{"compound": "ordered Si₀.₅Sn₀.₅", "space_group": "R3m", "system": "P_{Si} defect (next to 4 Sn), 25% P", "method": "PBE", "a [Å]": 4.048, "c [Å]": 50.25, "mean distance between the dopant and its 4 nearest neighbours [Å]": 2.632, "lattice volume change on a per-atom basis [%]": 6.579}
{"compound": "ordered In₀.₅Ga₀.₅Se", "system": "Zn_{In} defect in a sheet, 1 in 9", "method": "PBE", "a [Å]": 3.952, "thickness between the outermost atoms [Å]": 5.165, "mean distance between the dopant and its 4 nearest neighbours [Å]": 2.481, "per-atom area change ΔA/A_0 [%]": 0.373}